Computed values

a shorted capacitor of tetragonal (P4mm) BaTiO3 (001) between RuO2-ended SrRuO3(001) electrodes, 25 cation planes thick, ending in BaO, cubic perovskite SrRuO3 strained to fit the film, abrupt single-domain model by r2SCAN+rVV10 (remark: not checked against measurements) → lower principal strain of the electrode to fit the film (positive if tensile) 1.2 %, higher principal strain of the electrode to fit the film (positive if tensile) 1.2 %
P4mm PbTiO3(001) ferroelectric capacitor with RuO2-terminated SrRuO3(001) top and bottom electrodes in short circuit, thickness 17 cation planes, terminated by PbO, in-plane biaxial strain -1%, SrRuO3 in the cubic perovskite structure strained to match the ferroelectric, abrupt junctions, single-domain state by r2SCAN+rVV10 (remark: not checked against measurements) → lower principal strain of the electrode to fit the film (positive if tensile) -2.0 %, higher principal strain of the electrode to fit the film (positive if tensile) -2.0 %
tetragonal (P4mm) PbTiO3(001) sandwiched between short-circuited Pd(001) electrodes, 17 cation planes thick, ending in TiO2, fcc Pd strained to fit the film, abrupt single-domain model by r2SCAN+rVV10 (remark: not checked against measurements) → lower principal strain of the electrode to fit the film (positive if tensile) -0.5 %, higher principal strain of the electrode to fit the film (positive if tensile) -0.5 %
a shorted capacitor of wurtzite AlN (0001) between NiSi2(110) electrodes, 8 cation planes thick, fluorite-type NiSi2 strained to fit the film, abrupt single-domain model by r2SCAN+rVV10 (remark: not checked against measurements) → lower principal strain of the electrode to fit the film (positive if tensile) 0.0 %, higher principal strain of the electrode to fit the film (positive if tensile) 2.0 %
a shorted capacitor of tetragonal (P4mm) KNbO3 (001) between Al(001) electrodes, 17 cation planes thick, ending in KO, fcc Al strained to fit the film, abrupt single-domain model by r2SCAN+rVV10 (remark: not checked against measurements) → lower principal strain of the electrode to fit the film (positive if tensile) -0.4 %, higher principal strain of the electrode to fit the film (positive if tensile) -0.4 %
a shorted capacitor of polar (Pca21) ZrO2 (001) between Ir(111) electrodes, 8 cation planes thick, fcc Ir strained to fit the film, abrupt single-domain model, polarization counted from cubic fluorite by r2SCAN+rVV10 (remark: not checked against measurements) → lower principal strain of the electrode to fit the film (positive if tensile) -6.2 %, higher principal strain of the electrode to fit the film (positive if tensile) 2.4 %